{"compound": "TiPdGeSi", "space_group": "#31", "method": "vdW-DF-cx", "remark": "doubtful: it includes the strain energy of another functional's geometry", "E_form [eV per atom]": -0.46}
{"compound": "Ba2LuAuO6", "space_group": "#225", "method": "r2SCAN meta-GGA", "E_form [eV per atom]": -2.33}
{"compound": "In2Al4N3As3", "space_group": "#156", "method": "DFT (PBEsol)", "E_form [eV per atom]": -0.28}
{"compound": "AgHg2InTe4", "space_group": "#121", "method": "PET-MAD-S 1.6 (machine-learned potential)", "E_form [eV per atom]": -0.29}
{"compound": "CsNa2SbO4", "space_group": "I-42m", "method": "DFT-LDA", "E_form [eV per atom]": -1.83}
{"compound": "In5Sn", "space_group": "#65", "method": "DFT-LDA", "remark": "doubtful: it includes the strain energy of another functional's geometry", "E_form [eV per atom]": 0.04}
{"compound": "Rb2TeBr6", "space_group": "#87", "method": "rev-vdW-DF2", "remark": "doubtful: it includes the strain energy of another functional's geometry", "E_form [eV per atom]": -1.31}
{"compound": "MgHf2Au3", "space_group": "#123", "method": "mBEEF", "E_form [eV per atom]": -0.64}
{"compound": "Pt2PdSi", "space_group": "#69", "method": "MACE-MPA-0 (machine-learned potential)", "E_form [eV per atom]": -0.52}
{"compound": "RbNaAl2Si2", "space_group": "#99", "method": "BEEF-vdW", "E_form [eV per atom]": -0.05}
{"compound": "LaAg2Pt3", "space_group": "#65", "method": "r2SCAN+SOC", "E_form [eV per atom]": -0.56}
{"compound": "ceria (CeO2)", "space_group": "#225", "method": "LAK", "E_form [eV per atom]": -3.89, "experimental value": "formation enthalpy -3.7669 eV/atom (fluorite, 298.15 K)"}
{"compound": "Cs3RbAu2Sb2", "space_group": "#6", "method": "r2SCAN+SOC", "E_form [eV per atom]": -0.62}
{"compound": "ScCuSn", "space_group": "#186", "method": "r2SCAN meta-GGA", "E_form [eV per atom]": -0.60}
{"compound": "Co2MnNiB2", "space_group": "Fmm2", "method": "HSE06 hybrid DFT", "E_form [eV per atom]": -0.26}
{"compound": "CaPdTe", "space_group": "#216", "method": "HSE06 hybrid DFT", "E_form [eV per atom]": -1.30}
{"compound": "Ta2MoSi2", "space_group": "#127", "method": "r2SCAN meta-GGA", "E_form [eV per atom]": -0.52}
{"compound": "MgZn4HgO6", "space_group": "#5", "method": "BEEF-vdW", "E_form [eV per atom]": -1.32}
{"compound": "ScPd4InGa2", "space_group": "#123", "method": "DFT (PBEsol)", "E_form [eV per atom]": -0.70}
{"compound": "Cs2Na2MgZnO4", "space_group": "#5", "method": "r2SCAN-L", "E_form [eV per atom]": -1.68}
{"compound": "Sr2Mg4BiSb3", "space_group": "Amm2", "method": "HSE06 hybrid DFT", "E_form [eV per atom]": -0.74}
{"compound": "ReTiMo2Te8", "space_group": "#25", "method": "DFT-LDA", "remark": "doubtful: it includes the strain energy of another functional's geometry", "E_form [eV per atom]": -0.23}
{"compound": "CaMoO4", "space_group": "#13", "method": "r2SCAN meta-GGA", "E_form [eV per atom]": -2.71, "experimental value": "CaMoO4 (tetragonal, I41/a): formation enthalpy -1546 kJ/mol (298 K)"}
{"compound": "Ge2SSe3", "space_group": "C2", "method": "DFT-LDA", "E_form [eV per atom]": -0.26}
{"compound": "Rb2CuAuC4", "space_group": "#47", "method": "HSE06 hybrid DFT", "E_form [eV per atom]": 0.20}
{"compound": "Mg2Nb2S7", "space_group": "#12", "method": "HSE06 hybrid DFT", "E_form [eV per atom]": -1.02}
{"compound": "Ga2Al2As3Sb", "space_group": "#42", "method": "MS2", "remark": "doubtful: it includes the strain energy of another functional's geometry", "E_form [eV per atom]": -0.38}
{"compound": "BaAgF6", "space_group": "#166", "method": "r2SCAN meta-GGA", "E_form [eV per atom]": -2.23}
{"compound": "Cu2TeI5Br", "space_group": "#1", "method": "r2SCAN+rVV10", "E_form [eV per atom]": -0.43}
{"compound": "LaInGa", "space_group": "#156", "method": "AM05", "E_form [eV per atom]": -0.59}
{"compound": "Ca2ScTaO6", "space_group": "#87", "method": "MACE-MPA-0 (machine-learned potential)", "E_form [eV per atom]": -3.33}
{"compound": "ScSb3SeTe5", "space_group": "#6", "method": "r2SCAN+D3(BJ)", "E_form [eV per atom]": -0.50}